formula & system & functional & remark & isotropic Zr-91 hyperfine coupling of the atom with the most spin (charge state 0) [MHz] \\
\hline
interstitial H near the interface of monoclinic ZrO2(001) on amorphous SiO2 & 1.5 Å into the amorphous SiO2 from interface 1, bonded to 1 O at charge +1, bonded to 1 Si at charge -1 & HSE06 & one site in one model; the H stays a proton, with its electrons on the stack's own atoms; this method missed its lab check & 61.8 \\